First-principles data

## rhombohedral As in R-3m
LDA results
density of states within about 0.2 eV of the Fermi level: 0.153 states/eV per atom
mean Fermi velocity: 6.803 10⁵ m/s

## cubic InGaCuPt in F-43m
HSE06 results
density of states within about 0.2 eV of the Fermi level: 0.203 states/eV per atom
mean Fermi velocity: 13.14 10⁵ m/s
elastic constant C11: 124.2 GPa
elastic constant C12: 129.0 GPa
elastic constant C44: 2.72 GPa

## HfV3Cd2C2 in P3m1
MS1 results
remark: doubtful: the average over energy may be far from the value at the Fermi level itself, and can even change the other way
density of states within about 0.2 eV of the Fermi level: 0.596 states/eV per atom

## tetragonal Ga2Mn2Yb in I4/mmm
MS-B86bl results
remark: not the ground state; 4f moments left out
density of states within about 0.2 eV of the Fermi level: 0.781 states/eV per atom
spin polarisation near the Fermi level: -52.67 %
largest spin moment on one atom: 3.219 μB

## tetragonal ZnGeSi2N4 in I-4
PBEsol results
density of states within about 0.2 eV of the Fermi level: 0.110 states/eV per atom

## monoclinic Mo3Ta2V2 in C2/m, on the lattice of V2W2Mo3
SCAN+rVV10 results
density of states within about 0.2 eV of the Fermi level: 0.741 states/eV per atom

## Ta4V5 in P-3m1
HSE12s results
remark: doubtful: it relaxed to a cell whose proportions differ from the given one's by over 8%
density of states within about 0.2 eV of the Fermi level: 1.032 states/eV per atom

## hexagonal NiCaSi2 in P63/mmc, +2% uniaxial strain along [0001]
r²SCAN+rVV10 results
density of states within about 0.2 eV of the Fermi level: 0.294 states/eV per atom
energy relative to the unstrained cell: 2.211 meV/atom
uniaxial stress, positive in tension: 2.034 GPa

## tetragonal SnNiCo2 in P4/mmm
r2SCAN results
remark: doubtful: it relaxed to a cell whose proportions differ from the given one's by over 8%
density of states within about 0.2 eV of the Fermi level: 0.827 states/eV per atom
mean Fermi velocity: 3.119 10⁵ m/s
spin polarisation near the Fermi level: -44.05 %
elastic constant C11: 188.8 GPa
elastic constant C12: 208.7 GPa
elastic constant C13: 110.1 GPa

## orthorhombic Ga3Co4Mn in Pmmm, +0.8% biaxial strain in the (100) plane
PBEsol results
density of states within about 0.2 eV of the Fermi level: 0.549 states/eV per atom
spin polarisation near the Fermi level: 45.27 %
largest spin moment on one atom: 2.820 μB
energy relative to the unstrained cell: 0.890 meV/atom
mean in-plane stress, positive in tension: 1.552 GPa

## Hf4Ti2SiGe3 in Amm2, -1.2% uniaxial strain along [100]
r2SCAN results
density of states within about 0.2 eV of the Fermi level: 0.711 states/eV per atom
energy relative to the unstrained cell: 1.426 meV/atom
uniaxial stress, positive in tension: -2.286 GPa

## orthorhombic RhV in Cmmm, -3% biaxial strain in the (001) plane, other dimensions held
PBEsol results
density of states within about 0.2 eV of the Fermi level: 0.730 states/eV per atom
mean Fermi velocity: 2.878 10⁵ m/s
energy relative to the unstrained cell: 49.55 meV/atom
mean in-plane stress, positive in tension: -21.48 GPa

## tetragonal Sc5GeS4 in I4/m
revTPSS results
density of states within about 0.2 eV of the Fermi level: 0.421 states/eV per atom

## orthorhombic ordered InAs0.2Sb0.8 in Cmmm
PBEsol results
density of states within about 0.2 eV of the Fermi level: 0.465 states/eV per atom

## orthorhombic TaZrSc6 in Pmm2
SOGGA11 results
density of states within about 0.2 eV of the Fermi level: 1.453 states/eV per atom

## orthorhombic Pt3NiTe4 in Fmmm, +2% biaxial strain in the (001) plane
WC results
density of states within about 0.2 eV of the Fermi level: 0.252 states/eV per atom